Crystal, Space group, Case, Method, Result
KNaTeBr6 (11-20), No. 149, 3.7 Å thick film, r2SCAN+rVV10, surface energy 0.32 J/m²
Fr3Bi (110), No. 225, 13.3 Å thick film, r2SCAN, electron affinity 1.99 eV